Calculated properties

DFT-PBEsol gives palladium boride (Pd2B) (P-3m1, #164) (wavelength: 633, thickness: 10) a C* (CIE L*C*h) of 5, an integrated solar absorptance A_sol of an optically flat surface of 40 %, a daylight transmittance at a film thickness of 10 nm of 35 %, a width of the photon-energy range with indefinite permittivity of 0.00 eV and a variation of reflectance R with polarisation at 633 nm of 6 points. DFT (r2SCAN) gives Ni2PdGe (I4/mcm) a calculated density of 9.87 g/cm³, a cohesive energy of 4.55 eV atom⁻¹ and a density of states at the Fermi level of 0.253 per eV per atom.